{"compound": "ScIrGe", "space_group": "Pnma", "method": "DFT (r2SCAN)", "magnitude of e²qQ/h at the Ge site [MHz]": 29.7, "Ge NQR frequency ν_NQR (highest line) [MHz]": 4.93}